Task: estimate the DFT (r2SCAN) result for an In atom (neighbours O at 2.06, 2.11, 2.12, 2.13 and 2.13 Å; nearest metal In at 3.19 Å; 3.07 Å from the defect) at interstitial H (charge 0; as H on metal; nearest metals Zn at 1.7 Å, In at 2.2 Å, Zn at 2.5 Å, Ga at 2.8 Å and In at 3.1 Å) in amorphous InGaZnO4 of low density (5.24 g/cm³) (remark: a learned potential made the glass; the structure isn't a minimum in HSE06; this form is never the stable one in HSE06).
Answer: net s spin on the atom (in its PAW sphere) -0.001 electrons, net p spin on the atom (in its PAW sphere) -0.002 electrons and net d spin on the atom (in its PAW sphere) 0.001 electrons